CsAuTe (Pmma) by PBEsol -> formation energy from the elements -0.66 eV atom⁻¹
La-Co compound LaCo₂ (P6/mmm), (112̄0)-oriented surface, t_film = 7.8 Å by HISS -> computed band gap 0.00 eV
Sn₄Si₄CGe₇ (Pm), neutral Sn vacancy (V_Sn) (site 2 of 4), 32-atom supercell, elemental reference states by HSE06 (remark: doubtful: it includes the strain energy of another functional's geometry) -> energy of formation 2.44 eV
Sr-Ca-Al compound SrCa₂Al (P4mm) by SevenNet-0 (machine-learned potential) -> lowest optical-branch frequency at the BZ center (negative for an imaginary mode) 63.23 1/cm